Calculated properties

## Lu2HfSnS6 in Fdd2, (013) surface
r2SCAN+rVV10 results
γ_surf: 0.61 J/m²

## Ba4Ca8H21F3(20-21) in P-62m
DFT-r2SCAN results
γ_surf: 0.47 J/m²